First-principles data

Calculations on ScCu₄ (I4/m) with DFT-r2SCAN yield a bare intraband plasma frequency ħω_p of 4.74 eV, a minimum unscreened plasma energy over polarizations of 4.56 eV, a lowest bulk plasmon energy of 12.88 eV, a localised surface plasmon Q factor (−ε1/ε2) for 633 nm light of 0.19, a solar absorptance αs (opaque) of 42 % and a T_lum (film thickness 10 nm) of 21 %.
With r²SCAN+rVV10, we obtain for RbMg₂Cl₅ (Cmcm) a CBM effective mass of 0.43 m0.
With r²SCAN+U, we obtain for Mg₂NiNb₂O₈ (C2/c) a magnetic moment per atom of 0.2 μB per atom.
With DFT-r2SCAN, we obtain for Sr2YRuO6 (Fm-3m) an absolute value of eQV_zz/h at the oxygen nucleus of 2.53 MHz and a highest nuclear quadrupole resonance frequency of oxygen of 0.760 MHz.
Calculations on HfIr (P21/m) with DFT-r2SCAN yield a free-carrier plasma frequency of 4.89 eV, a r.m.s. Fermi speed of 6.22 ×10⁵ m/s, an electrical resistivity times electron MFP of 13.1 ×10⁻¹⁶ Ω m², a min. plasma freq. of 3.83 eV, an ωp,max of 5.94 eV and a best-axis ρλ of 9.03 ×10⁻¹⁶ Ω m².
With DFT-r2SCAN, we obtain for MgRh₂Ir (Imm2) an average atomic basin volume of magnesium from Bader analysis of 4.9 Å^3, an average atomic basin volume of rhodium from Bader analysis of 16.4 Å^3 and an average atomic basin volume of iridium from Bader analysis of 19.2 Å^3.
Calculations on C₁₁H₁₅BF₂ (P1̄) with r²SCAN+rVV10 yield a ΔE_hull of 67 meV atom⁻¹, an atomization energy per atom of 4.79 eV atom⁻¹ and a crystal density of 1.38 g cm⁻³.
With DFT-r2SCAN, we obtain for EuGe2-type barium disilicide an absorption cross section per particle volume (C_abs/V) for a small sphere immersed in water, 400 to 700 nm of 12 μm²/μm³ and an absorption cross section per particle volume (C_abs/V) for a small sphere immersed in water, 700 to 1350 nm of 6.4 μm²/μm³.
With DFT-HSE06, we obtain for Mg₃CrN₃ (P6₃/mmc) a computed lowest direct bandgap of 1.64 eV.
With DFT-r2SCAN, we obtain for Y₂CuAl (P4/mmm) a bulk modulus of 69 GPa.
Calculations on Ba₁₂P₆N (R3̄) with r²SCAN+rVV10 yield a V/N of 38 Å^3/atom.
Calculations on RbZrCl5 (C2/c) with r²SCAN+rVV10 yield a mean Bader effective charge QB of Rb of 0.89 e, a mean Bader effective charge QB of Zr of 2.44 e and a mean Bader effective charge QB of Cl of -0.67 e.
Calculations on NaMoSbO5 (P21/c) with DFT-r2SCAN yield an elastic stiffness C11 of 78.1 GPa, an elastic stiffness C12 of 34.9 GPa, an elastic stiffness C13 of 29.4 GPa, an elastic stiffness C22 of 57.9 GPa, an elastic stiffness C23 of 23.9 GPa and an elastic stiffness C33 of 69.3 GPa.
With DFT-r2SCAN, we obtain for ZrNiIr (Imma) a formation energy from the elements of -0.7 eV atom⁻¹.
Calculations on Sc₆CuC₄ (Cmcm) with DFT-r2SCAN yield an absorption cross section per particle volume (C_abs/V) for a small sphere immersed in water, 400 to 700 nm of 18 μm²/μm³ and an absorption cross section per particle volume (C_abs/V) for a small sphere immersed in water, 700 to 1350 nm of 5.6 μm²/μm³.
With DFT-r2SCAN, we obtain for Sr₃ScSn₂O₉ (P3̄m1) a per-atom electron population of the occupied O(2p) states of 5.1 and an occupied O 2p band center relative to the Fermi level of -1.72 eV.
Calculations on Cs₃Hg₂MnCl₉ (R3̄m) with DFT-HSE06 yield a largest absolute integrated magnetization in any Mn atomic sphere of 4.51 μB.
With DFT-r2SCAN, we obtain for Dy₂PtAl₆Si₄ (R3̄m) a L* (CIELAB colour) of 78, a CIELAB red-green coordinate a* of 0.00, a colour coordinate b* of 7 and a chroma C* of 7.
Calculations on Cs₂Al₂Si₃O₁₀ (Fdd2) with r²SCAN + SOC yield a hole-band spin splitting of 0.00 meV and a conduction band spin-splitting energy of 0.00 meV.
Calculations on Ag2Al5 (R-3m) with DFT-r2SCAN yield a distance between the nearest silver and aluminum atoms of 2.79 Å and a closest Al–Al contact distance of 2.79 Å.
Calculations on Er(SeO₃)F (P2₁/c) with DFT-r2SCAN yield a valence-band hole effective mass at an angle of 11° to the reciprocal axis c* of 1.5 m0, a b-axis hole mass mh,b of 7.2 m0 and a hole effective mass at 11 degrees from the crystallographic a direction of 9.5 m0.
With DFT-r2SCAN, we obtain for TiGeSe (P4/nmm) an interband ε2 averaged over 800–2500 nm of 13.
With DFT-r2SCAN, we obtain for CrNiIr₂ (Pmmm) a N(EF) including spin-orbit coupling of 1.10 per eV per atom and an E_coh (SOC) of 5.32 eV atom⁻¹.
With DFT-HSE06, we obtain for DyTlPo₂ (R3̄m) (remark: 4f levels left out) a computed lowest direct bandgap of 1.30 eV.